DFT results

compound; symmetry; case; method; remark; result; lab value
TiWNi2; P4/mmm; (110) surface, 7.5 Å film; PBEsol; -; "mean nearest-neighbour distance 2.513 Å; z_max − z_min of the slab's atomic positions 5.968 Å; minimum atomic pair distance r_min 2.456 Å"; -
Ca2ZnSn; Amm2; (010) surface, 8.7 Å film; LDA; doubtful: it includes the strain energy of another functional's geometry; surface energy σ 0.8 J/m^2; -
ZrNiSi₂; Pmn2₁; (100) surface plane, film 3.8 angstroms in thickness; LDA; doubtful; DOS near EF (about ±0.2 eV) 0.425 states/eV per atom; -
In2Bi; P63/mmc; (11-20) surface, 10.8 Å film; PBEsol; -; electron work function 4.1 eV; -
HfSbCl; P3m1; freestanding sheet, 2-layer slab; PBE+D3(BJ); doubtful; electron work function 3.9 eV; -
B1 LuS; -; Ti_{Lu} defect, 1 of 16 replaced; r2SCAN; doubtful; "total spin magnetic moment of the cell 1.748 μB; maximum local spin moment 1.483 μB"; -
MgO; -; (110) surface plane, film 10.4 angstroms in thickness; r2SCAN; -; E_vac − E_VBM 4.8 eV; MgO (Fm-3m): ionisation energy 6.7 eV (MIES)
La₃Si₃Sb; P6̄m2; Cᵢ⁰ defect, supercell of 28 atoms; PBE; -; DOS near EF (about ±0.4 eV) 0.469 states/eV per atom; -
ordered Mg₀.₂₅Cd₀.₇₅Se₀.₅Te₀.₅; Pm; Vac_{Se}⁰ defect (next to 4 Cd), supercell of 32 atoms; PBEsol; -; "average outward displacement of the defect's nearest neighbors -0.081 Å; largest displacement magnitude among host-lattice atoms 0.873 Å"; -
rock-salt YbS; -; (001) surface plane, film 11.3 angstroms in thickness; r2SCAN; 4f levels left out; electron affinity 2.4 eV; -
W₄Ag; Fmmm; (010) surface plane, film 4.5 angstroms in thickness; PBE; -; electron work function 4.5 eV; -
CuBiO₃; R3̄c; -; MACE-MPA-0 (machine-learned potential); -; V/N 14 Å³ per atom; -
Al₂O₃; R3̄; Sn_{Al} defect (site 1 of 3), 1 of 16 replaced; LDA; -; "total spin magnetic moment of the cell 0.925 μB; maximum local spin moment 0.326 μB"; -
ordered HfSe₁.₅Te₀.₅; P3m1; P_{Se} defect (site 3 of 3), 1 of 12 replaced; PBE+D3(BJ); -; DOS near EF (about ±0.4 eV) 0.218 states/eV per atom; -
MgHfP₂; R3̄m; Ge_{P} defect, 1 of 14 replaced; PBE; doubtful: it includes the strain energy of another functional's geometry; substitution energy 2.0 eV; -
calcite-type CoCO₃; -; -; r2SCAN; not the ground state; "crystal density 4.271 g cm⁻³; mean nearest-neighbour distance 1.452 Å; lattice parameter a 4.658 Å; unit cell dimension c 14.77 Å; mean nearest-neighbour (NN) distance of cobalt for a coordination number of 6 2.098 Å"; density 4 g/cm³, a = 4.658, c = 14.958 Å (calcite type (cobalticalcite), 299 K, X-ray diffraction)
orthorhombic SrHfO₃; Pnma; (100) surface plane, film 11.6 angstroms in thickness; r2SCAN+D3(BJ)-ATM; -; surface energy σ 1.6 J/m^2; -
cubic Pt₃Al; -; (111) surface plane, film 8.9 angstroms in thickness; PBE; -; DOS near EF (about ±0.2 eV) 0.868 states/eV per atom; -
Si₃CGe₂; I4̄m2; (100) surface plane, film 5.4 angstroms in thickness; PBEsol; -; computed Eg 0.0 eV; -
ordered Ba₀.₅Sr₀.₅Si₂; C222₁; (110) surface plane, film 13.3 angstroms in thickness; r2SCAN; -; "mean nearest-neighbour distance 2.646 Å; z_max − z_min of the slab's atomic positions 11.84 Å; minimum atomic pair distance r_min 2.277 Å"; -
PtPd₃Si₂Ge₂; Cmc2₁; -; PET-OMat-S (machine-learned potential); -; bulk modulus B0 138 GPa; -
C54 TiSi₂; Fddd; (001) surface plane, film 4.3 angstroms in thickness; r2SCAN; -; electron work function 3.9 eV; TiSi2 (Fddd): work function 4 eV (approximate mid-value of reported values)
ordered Ge₀.₄Si₀.₆; C2/m; (100) surface plane, H-terminated 9.8 Å slab; PBEsol; -; excess energy per unit surface area vs. the bulk and free H₂ molecules 0.182 J/m^2; -
ordered In₀.₅Al₀.₅N; P3m1; (112̄0) surface plane, film 5.0 angstroms in thickness; PBE; -; surface energy σ 1.5 J/m^2; -